Simulation summary

## L11 PtPd, -3% equibiaxial strain in (0001), other strain components zero
PBEsol results
average nearest-neighbor distance ⟨dNN⟩: 2.664 Å
shortest Pt nearest-neighbour distance: 2.664 Å
maximum first-shell bond length around platinum: 2.729 Å

## MnFeCoNi (space group P4mm), with the lattice vectors of MnFePdNi
PBEsol results
average nearest-neighbor distance ⟨dNN⟩: 2.536 Å
⟨d⟩ from the Co site to its 12 NNs: 2.588 Å

## Mo2SeTe3 (space group P3m1), +1% biaxial strain in the (0001) plane, other dimensions held
rev-vdW-DF2 results
average nearest-neighbor distance ⟨dNN⟩: 2.676 Å
shortest Te nearest-neighbour distance: 2.724 Å
maximum first-shell bond length around tellurium: 2.736 Å

## TiSnS4, sheet, -1.2% biaxial strain in its plane
PBE results
average nearest-neighbor distance ⟨dNN⟩: 2.476 Å
thickness excluding van der Waals radii: 2.942 Å
shortest S nearest-neighbour distance: 2.447 Å
maximum first-shell bond length around sulfur: 2.611 Å

## CdZn₃O₄ (space group Cm), with the lattice vectors of MgZn₃O₄
PBE results
average nearest-neighbor distance ⟨dNN⟩: 1.971 Å
⟨d⟩ from the Cd site to its 4 NNs: 2.135 Å

## L11 CoPt (space group R3̄m), uniaxial ε_[0001] = -4.5%, ε⊥ = 0
PBEsol results
average nearest-neighbor distance ⟨dNN⟩: 2.545 Å
shortest Pt nearest-neighbour distance: 2.545 Å
maximum first-shell bond length around platinum: 2.664 Å

## HfSn₃O₈ (space group P2/m), with the lattice vectors of HfTi₃O₈
PBE results
average nearest-neighbor distance ⟨dNN⟩: 2.019 Å
⟨d⟩ from the Sn site to its 6 NNs: 2.019 Å

## TiCr₂Ge₆ (space group C222), -4.5% equibiaxial strain in (001), other strain components zero
PBE results
average nearest-neighbor distance ⟨dNN⟩: 2.561 Å
shortest Ge nearest-neighbour distance: 2.540 Å
maximum first-shell bond length around germanium: 2.666 Å

## barium aluminum tantalate (Ba₂AlTaO₆) (space group P4/mmm), +2% equibiaxial strain in (100), other strain components zero
PBEsol results
average nearest-neighbor distance ⟨dNN⟩: 2.146 Å
shortest Ta nearest-neighbour distance: 1.986 Å
maximum first-shell bond length around tantalum: 2.039 Å

## Pb2Sn4S3Se3 (space group P2/m), +1.6% biaxial strain in the (001) plane, other dimensions held
PBEsol results
average nearest-neighbor distance ⟨dNN⟩: 2.970 Å
shortest Sn nearest-neighbour distance: 2.955 Å
maximum first-shell bond length around tin: 2.969 Å

## Ga2NP (space group P-6m2), on the lattice of Al2NP
PBE+D3(BJ) results
average nearest-neighbor distance ⟨dNN⟩: 2.081 Å
⟨d⟩ from the Ga site to its 3 NNs: 2.081 Å

## Co2AsI, sheet, on the lattice of Fe2AsI
PBEsol results
average nearest-neighbor distance ⟨dNN⟩: 2.323 Å
thickness excluding van der Waals radii: 3.151 Å
⟨d⟩ from the Co site to its 8 NNs: 2.433 Å